crystal & space group & system & method & remark & result \\
\hline
tetragonal ZrAl₃ & I4/mmm, No. 139 & D0_23 phase at stoichiometry & r2SCAN + transition-state theory with r2SCAN vibrations & this method missed its lab check on diffusion in compounds; a lower path may exist & E_a of Zr net-transport diffusivity (not tracer) at 300 °C, ⊥ c 4.41 eV; common logarithm of the basal-plane net-transport diffusivity (not the tracer value) of zirconium in cm²/s at 100 °C -60.5; common logarithm of the basal-plane net-transport diffusivity (not the tracer value) of zirconium in cm²/s at 300 °C -39.7; common logarithm of the basal-plane net-transport diffusivity (not the tracer value) of zirconium in cm²/s at 400 °C -33.9; D_0 of Zr for net transport (not tracer), ⟂ c 0.1 cm²/s; activation volume of the non-tracer, net-transport diffusivity of Zr within the ab plane 1.56 atomic volumes \\
hexagonal Pd₂Si & P-62m, No. 189 & free-standing (0001) slab, 0.19 nm thick,, 1 atomic layer, both faces Pd/Si-terminated and cut 1.75 Å above the next Pd/Si layer & PBEsol on rescaled r2SCAN geometries & not checked against measurements & formation energy per atom relative to the bulk compound at 0 K (chemical potential of excess atoms taken from silicon in the diamond structure) 1.517 eV atom⁻¹; excess energy per unit nominal surface area at 0 K with diamond-structure silicon as the reference for surplus atoms 1.69 J m⁻² \\
reaction Mo(N(CH3)2)4* + H* → Mo(N(CH3)2)3* + HN(CH3)2* on Mo(321) & - & - & r2SCAN+rVV10//rev-vdW-DF2 & this method puts whole depositions too far uphill & ΔE_rxn (species adsorbed separately) -1.07 eV \\
gas-phase reaction W(CO)5(NH3) → W(CO)4(NH3) + CO & - & - & r2SCAN-D4//PBE0-D3(BJ) & this method missed its lab check & ΔH_diss(298 K) of the bond 191.2 kJ mol⁻¹ \\
orthorhombic Rh₂Si & Pnma, No. 62 & off-center substitutional O at the Rh site, 4c Rh position, closest atom Si at 2.39 Å & r2SCAN & - & defect relaxation volume (192-site supercell) 0.1 Å3; nearest defect atom–Si distance 1.69 Å; off-center displacement of the O defect atom 0.95 Å; Bader charge on the O point-defect atom -1.55 e \\
aqueous reaction SiF₃-CH₃ + H2O (Si–C cleavage, low-k organosilicate cluster model) & - & associative pathway in pure water, 2 extra explicit H2O & PBE0-D3(BJ)/SMD//B3LYP-D4 & this method missed its lab check & complexation free energy at 25 °C (reactant complex minus separated reactants) 26.0 kJ mol⁻¹; Gibbs free energy of the first transition state (Si-O bond formation) relative to the separated reactants at 25 °C 33.2 kJ mol⁻¹; ΔG of the first intermediate (adduct) vs. separated reactants at 25 °C 27.1 kJ mol⁻¹; Gibbs free energy of the second transition state (H transfer) relative to the separated reactants at 25 °C 49.0 kJ mol⁻¹; ΔG(separated reactants → adduct Int2) at 25 °C 43.5 kJ mol⁻¹; Gibbs energy of the third transition state relative to the separated reactants (Si-C breaks and 2 H transfers, 25 °C) 150.0 kJ/mol \\
Li vacancy on Li-terminated L12 Al3Li(100) & - & surface atoms displaced to the lowest-energy structure found in the as-cut cell & RPBE + transition-state theory with r2SCAN vibrations & the same calculation in r2SCAN missed its lab check on pure metals' adatoms; its lowest form is Al vacancy plus Al on Li's site; this form of the face wouldn't be stable in equilibrium & lg D_defect (D in cm²/s, 300 °C) -6.4; log10 of the surface diffusion coefficient for mass transport times layer thickness, δD_s in cm³/s, at 100 °C for the stoichiometric crystal -19.2; log10 of the surface diffusion coefficient for mass transport times layer thickness, δD_s in cm³/s, at 300 °C for the stoichiometric crystal -15.8; log10 of the surface diffusion coefficient for mass transport times layer thickness, δD_s in cm³/s, at 400 °C for the stoichiometric crystal -14.9 \\
Si(100)-(2×1), with one OH and one H on each dimer, and every OH on the same side of the row & - & Al atom (bonded to O and 2 C, and to O of the surface) of intact adsorbed AlMe2(OiPr), coverage 0.85 per nm² & r2SCAN+rVV10 & - & bond distance R(Al–O) 1.76 Å; bond distance R(Al–C) 1.96 Å; aluminum–oxygen bond distance to the surface 1.94 Å; height above the topmost non-hydrogen atom of the adsorbate-free surface 1.4 Å \\
gas-phase reaction InF3(py) → InF3 + pyridine & - & py: pyridine & a collision-limit estimate on CCSD(T)//PBE0-D3(BJ) & not checked against measurements & log10 of the upper-bound first-order rate constant (s⁻¹) in the high-pressure limit at 200 °C -0.2; log10 of the upper-bound first-order rate constant (s⁻¹) in the high-pressure limit at 300 °C 2.8; log10 of the upper-bound first-order rate constant (s⁻¹) in the high-pressure limit at 400 °C 4.9 \\
perovskite SrTiO3 with 1 Sc for Ti and 1 Ta for Ti in 4 formula units & - & lowest arrangement found, stress-free, space group P1, pseudocubic axes a ≤ b ≤ c & PBEsol & not checked against measurements; functionals disagree on how polar it is; omits the quantum motion that keeps real SrTiO3 non-polar; includes local shifts around the defects & mean Ti polar displacement along the a axis 0.075 Å; average Ti polar off-centering along b 0.075 Å; average polar displacement of Ti along c 0.007 Å \\
monoclinic HfO2 & P21/c & interstitial O, net spin 1 μB at charge +1 and 0 μB at charge 0 & HISS & one vibration describes it poorly; such values missed their lab check & Huang–Rhys factor for lattice relaxation after the charge-state change 0 → +1, evaluated in charge state +1 55; effective mode energy in charge state +1, one-dimensional +1/0 configuration coordinate 25 meV; Huang–Rhys factor for lattice relaxation after the charge-state change +1 → 0, evaluated in charge state 0 58; effective mode energy in charge state 0, one-dimensional +1/0 configuration coordinate 30 meV; full width at half maximum of the emission band at 0 K for electron capture at charge +1 0.42 eV \\
SiO₂ (amorphous, Si:OH = 6:1, model formula Si₃₆O₇₅H₆) & - & one triplet O2 molecule, lowest-energy interstitial site of one cell, centre 3.2 Å from the nearest pristine host atom, shortest nonbonded contact O···O 3.13 Å & r2SCAN+rVV10 & not checked against measurements; the glass is a bond-switching model; the search can miss sites where the gas takes an electron or reacts & solution energy (relative to the free gas, negative if bound) -0.33 eV; zero-point energy (ZPE) contribution to the energy of solution 0.02 eV \\